Calculated properties

| Crystal | Symmetry | Theory | Result |
|---|---|---|---|
| ZnAlMoO$_4$ | Cmcm | DFT (r2SCAN) | average molybdenum spin moment with its induced spin polarisation included 2.78 μB |
| FeCo2NaF8 | Cmmm, #65 | r2SCAN+U | average cobalt spin moment with its induced spin polarisation included 3 μB; average iron spin moment with its induced spin polarisation included 5 μB |
| Cu(IO3)2·2H2O | P21/c | r2SCAN+rVV10 | average copper spin moment with its induced spin polarisation included 1 μB |
| Li2NiMn2TiO8 | C2/m | DFT (r2SCAN) | average nickel spin moment with its induced spin polarisation included 1.93 μB; average manganese spin moment with its induced spin polarisation included 2.96 μB |
| SrCrF$_6$ | R-3 | r2SCAN+U | average chromium spin moment with its induced spin polarisation included 2 μB |
| Bi$_2$MnFeO$_6$ | P1 | DFT (r2SCAN) | average manganese spin moment with its induced spin polarisation included 3.88 μB; average iron spin moment with its induced spin polarisation included 4.76 μB |
| Li$_6$FeCl$_8$ | I4/mmm | r2SCAN+U | average iron spin moment with its induced spin polarisation included 4 μB |
| Al2AgPtTi2 | P-6m2, #187 | DFT (r2SCAN) | average titanium spin moment with its induced spin polarisation included 0.91 μB |
| stannite Cu$_2$CoSnS$_4$ | - | DFT (r2SCAN) | average cobalt spin moment with its induced spin polarisation included 2.92 μB |
| CuCrP$_2$S$_6$ | P2$_1$/c | r2SCAN+rVV10 | average chromium spin moment with its induced spin polarisation included 3 μB |
| MoMnP | P-62m | DFT (r2SCAN) | average manganese spin moment with its induced spin polarisation included 2.96 μB |
| MnCN2 | R-3m | DFT (r2SCAN) | average manganese spin moment with its induced spin polarisation included 4.92 μB |
| La$_3$CrWO$_6$S$_3$ | P6$_3$/m | DFT (r2SCAN) | average chromium spin moment with its induced spin polarisation included 3 μB |
| CrZrSbO$_6$ | P4$_2$nm | r2SCAN+U | average chromium spin moment with its induced spin polarisation included 3 μB |
| KLiRuCl$_6$ | P-31c | r2SCAN+rVV10 | average ruthenium spin moment with its induced spin polarisation included 2 μB |
| CaMnO$_2$ | Pmmn | r2SCAN+U | average manganese spin moment with its induced spin polarisation included 5 μB |
| C$_5$H$_{11}$MnNO$_6$ | Cc | r2SCAN+U+rVV10 | average manganese spin moment with its induced spin polarisation included 5 μB |
| MgCrBO$_4$ | Pnma | r2SCAN+U | average chromium spin moment with its induced spin polarisation included 3 μB |
| Cs$_2$TaI$_4$Br$_2$ | C2/m | r2SCAN+rVV10 | average tantalum spin moment with its induced spin polarisation included 1 μB |
| Rb2FeO4 | Pnma | r2SCAN+U | average iron spin moment with its induced spin polarisation included 2 μB |
| Sr$_2$InTiS$_5$ | Cmc2$_1$ | DFT (r2SCAN) | average titanium spin moment with its induced spin polarisation included 1 μB |
| MoCrRhIr | Pmmm | DFT (r2SCAN) | average chromium spin moment with its induced spin polarisation included 1.58 μB |
| SrMnOS | Pnma | DFT (r2SCAN) | average manganese spin moment with its induced spin polarisation included 5 μB |
| Sc$_2$ZrZn$_3$ | P4/mmm | DFT (r2SCAN) | average zirconium spin moment with its induced spin polarisation included 0.54 μB |